Calculated properties

| Compound | System | Method | Remark | Result |
|---|---|---|---|---|
| C(110):H diamond | neutral Al atom on C's site, 1.07 nm² simulation cell | HSE06-D3(BJ)//r²SCAN+rVV10 | r2SCAN+rVV10 missed its lab check | energy change on moving the solute from the fifth atomic layer to the top atomic layer (negative if favourable) -3.53 eV; E_seg (atomic layer 5 → 3, negative if favorable) -0.37 eV; energy of the substituent in layer 4 relative to layer 5 (negative if favourable) -0.08 eV; segregation energy from the fifth atomic layer to the top atomic layer, with that site's H gone to the gas as ½ H2 (negative if favourable) -2.92 eV |
| clean GaN(11-20) surface | neutral Sb atom on N's site, 1.14 nm² simulation cell | RPBE//r²SCAN+rVV10 | r2SCAN+rVV10 missed its lab check | energy change on moving the solute from the fifth atomic layer to the top atomic layer (negative if favourable) -6.01 eV; energy of the substituent in layer 4 relative to layer 5 (negative if favourable) -0.12 eV |
| clean AlN(11-20) surface | neutral As atom on N's site, computational cell spanning 1.07 nm^2 | r²SCAN+rVV10 | this method missed its lab check | fifth-to-first-layer segregation energy, negative if favourable -4.43 eV; segregation energy from the fifth atomic layer to the second atomic layer (negative if favourable) -0.74 eV; E_seg (layer 5 → layer 3), negative if favourable -0.44 eV; segregation energy from the fifth atomic layer to the fourth atomic layer (negative if favourable) -0.05 eV |